DFT results

KBa2BiO5 (Immm) by r2SCAN → theoretical widest gap near the Fermi level 2.017 eV, theoretical gap between filled and empty levels 2.017 eV